First-principles data

| Crystal | Case | Method | Remark | Shortest silver-rhodium distance [Å] | net atomic charge of the Ag solute from Bader analysis [e] | Δδ_n (normal expansion, relative to clean GB) [Å] |
|---|---|---|---|---|---|---|
| Ag at the Σ5 [001] symmetric tilt grain boundary with (310) boundary plane in fcc Rh | solute in place of Rh, solute density per area 4.38 nm⁻² | r²SCAN | the solute changed the boundary's structure | 2.73 | 0.12 | 0.06 |